DFT results

## fluorite calcium fluoride, substitutional S impurity at the F site, site fraction 1/32
DFT-PBEsol results
unit cell dimension a: 5.480 Å
average distance from the dopant site to its 4 nearest neighbors: 2.628 Å
volume change per atom: 3.336 %

## Al₃As₂InSb₂ in Pmm2
PET-MAD-S 1.6 (machine-learned potential) results
Debye characteristic temperature from elastic data: 282.0 K